Simulation summary

Compound & Case & Theory & Remark & Result \\
\hline
pair of neutral P and Mo atoms in vacuum & lowest electronic state found, classical scattering by the repulsive part of the potential, by centre-of-mass energy & scalar-relativistic r²SCAN & not checked against measurements & elastic momentum-transfer cross section Q_m at 100 eV 3.80 Å²; elastic momentum-transfer cross section Q_m at 300 eV 2.32 Å²; elastic momentum-transfer cross section Q_m at 1000 eV 1.14 Å²; elastic momentum-transfer cross section Q_m at 3000 eV 0.548 Å² \\
hydroxylated (0001) slab of wurtzite ZnO (bridging OH: 5.6 nm⁻²) & N atom (in C6H18N3Sn; bonded to 2 C and Sn, and to Zn of the surface; one of 2 alike) of the adsorbed product of the step O-H* + Sn(NMe2)4 → O-Sn(NMe2)3* + HNMe2, coverage 0.92 per nm² & HSE06 ΔSCF on r²SCAN+rVV10 geometries & its lab check passed, but had no case like this; the slab has an unscreened polarization field; the slab's own field lowers the top's lines by roughly 0.2 eV against the substrate's; the product may have lower forms & nitrogen 1s ionisation energy referred to the adsorbate-free surface's vacuum level after calibration against a single measured line 401.14 eV \\